Simulation summary

Crystal & Functional & Remark & Hole barrier from the lower sheet into the upper [eV] \\
\hline
ScOBr/MoO$_3$ heterobilayer & r2SCAN+rVV10 with HSE06 band edges & this method failed a lab check: barrier for holes & -1.49 \\